Computed values

Within ωB97M-V/SMD//B3LYP-D4 with no outer waters, the aqueous conversion of [Sc(SO4)2(H2O)4]⁻ (pentagonal bipyramidal, singlet, ligand bound by 3 sulfuryl O) to [Sc(SO4)2(H2O)4]⁻ (octahedral, singlet, ligand bound by 2 sulfuryl O) (ligand, in any protonation state: sulfate) (remark: not checked against measurements) is found to have a standard Gibbs free energy change at 25 °C of 8.2 kJ mol⁻¹.
Within LC-ωPBE-D3(BJ)/SMD//B3LYP-D4 with no outer waters, the aqueous conversion of [Sn(C2H3N3)2(H2O)3]²⁺ (roughly square pyramidal, singlet, ligand bound by 2 ring N, protonated at ring N ×2) to [Sn(C2H3N3)2(H2O)]²⁺ (trigonal pyramidal, singlet, ligand bound by 2 ring N, protonated at ring N ×2) (balanced by liquid water; ligand, in any protonation state: 1,2,4-triazole) (remark: not checked against measurements) is found to have a standard Gibbs free energy change at 25 °C of -9.8 kJ mol⁻¹.
Within HSE06, Ag on Si's site in 3C-SiC (space group F-43m) (3C polytype, charge -1, spin 1, about C3v symmetry, nucleus: C with 3 Si at 1.81 Å and 1 Ag at 2.12 Å, 3.52 Å from the atom with the most spin) is found to have a ¹³C hyperfine A-tensor eigenvalue closest to zero of -2.15 MHz, a middle principal component of the carbon-13 HFC tensor (ordered by magnitude) of -2.15 MHz, a ¹³C hyperfine tensor eigenvalue with the largest absolute value of -4.99 MHz and a core-polarization contribution to the ¹³C isotropic hyperfine coupling constant of -1.22 MHz.
Within r²SCAN with a full core hole, an O atom (neighbours Ga at 1.88 Å (which has 4 O), Zn at 2.01 Å (4 O), Zn at 2.04 Å (4 O), Zn at 2.07 Å (4 O); 3.14 Å from the defect) at an O vacancy (charge +2; the missing O was bonded to 2 Ga and 1 Zn; nearest metals Ga at 3.0 Å, Zn at 3.0 Å, Ga at 3.0 Å, Ga at 3.0 Å and Ga at 3.7 Å) in amorphous Ga-Zn oxide (Ga:Zn = 1:1) (remark: such values missed their lab check; a learned potential made the glass; includes a lasting rearrangement of the glass) is found to have a shift in the O K-edge absorption threshold with respect to the same atom without the defect of 0.91 eV and an O K-edge absorption centroid shift relative to the same atom without the defect of 0.05 eV.
A vacancy of O next to interstitial H in wurtzite BeO (space group P63mc) (charge -3, C1 symmetry) was studied in HSE06 at r²SCAN's lattice, where its length of the shortest H–Be bond at the defect center in a supercell of 104 lattice sites with single-k-point sampling equals 1.360 Å.
Within rev-vdW-DF2//r²SCAN+rVV10, the ligand transfer F* + Si(CH3)3(NMe2) → NMe2* + SiF(CH3)3, which hands NMe2 to a top Ga atom (originally bonded to 3 F and 2 O) on (010) surface of fluorinated β-Ga2O3, 11.6 F atoms/nm² (1.37 nm² cell) (remark: not checked against measurements; the surface is metastable, as it has a lower form) is found to have an energy of adsorption before the reaction step (negative if bound) of -1.55 eV, an overall reaction energy, separated reactants to separated products of -1.56 eV and a reaction energy with products still adsorbed, relative to the separated reactants of -0.95 eV.
a-In-Ga-Zn-O (In:Ga:Zn = 1:1:4) containing an Cl_i defect (at a site where it rests at charge -1 as a chloride ion, with Cl bonded to Zn at 2.32 Å, Zn at 2.67 Å, Fermi level at the conduction band minimum, against ½Cl2) was studied in HSE06 (remark: a learned potential made the glass; not checked against measurements; one site in one model), where its ΔEf (charge -1) equals -1.38 eV.
Au_Si-Mn_i in silicon (charge +1, spin 3/2, about C3v symmetry, nucleus: Si with 4 Si at 2.35 to 2.42 Å and 1 Mn at 2.77 Å, 2.77 Å from the atom with the most spin, mean of 3 alike) was studied in HSE06 (remark: may be spin-contaminated; sensitive to the k-mesh; the isotropic part lacks core polarization), where its Si-29 contact hyperfine constant equals -5.29 MHz and its ²⁹Si anisotropic HFCC A_aniso (A∥ = A_iso + 2A_aniso) equals -1.39 MHz.
An O atom (bonded to 2 In and 2 Zn; 3.97 Å from the defect) at interstitial H (charge +1; as a hydroxyl; nearest metals Zn at 2.3 Å, Zn at 2.4 Å, Zn at 2.8 Å, Zn at 2.8 Å and Zn at 2.8 Å) in a-In-Zn-O (cation ratio In:Zn = 1:5) was studied in r2SCAN (remark: not checked against measurements; a learned potential made the glass; without the cell's charged background, about 0.2 eV higher per unit of positive charge; with the core hole its sign may differ), where its O 1s binding energy shift in the initial-state approximation, relative to the O mean in the pristine film equals -0.70 eV and its change in the atom's initial-state O 1s binding energy on introducing the defect equals 0.03 eV.
Within PBEsol, B_Ge-S_Ge in germanium (at the measured lattice, charge +1, C3v symmetry, local vibrational mode: the highest of 2, 2-fold degenerate) is found to have an ω_harm (64-site cell, 1 k-point) of 621 cm⁻¹.
The reaction Si-O + CH3OH → Si-OCH3 + H-O of one molecule with one Si-O bond in amorphous SiO2 with one OH group to six Si (modelled as Si36O75H6) (at one 1.61 Å bond picked for a low product, with the attacked Si bonded to 4 O, and the leaving O to 2 Si at an angle of 141° to the bond) was studied in r²SCAN+rVV10 (remark: this method missed its lab check on reaction energies; the glass is a bond-switching model), where its ΔE_rxn (vs. free molecule + empty glass, negative = favourable) equals -0.73 eV.
Within r²SCAN+rVV10//rev-vdW-DF2, HCHO on the cymene-covered Ru(0001) surface (0.6 cymene nm⁻²) (1.59 nm² cell, cymene: p-cymene) (remark: the same calculation in rev-vdW-DF2 missed its lab check on clean surfaces) is found to have a surface binding energy of the adsorbate, Eb (negative if bound) of -1.67 eV.